First-principles data

Si: the Si(001) surface with 1 Cl, 1 Ge and 3 H added, structure 4dd133 / PBEsol / relative energy (starting structure = 0): -3.60 eV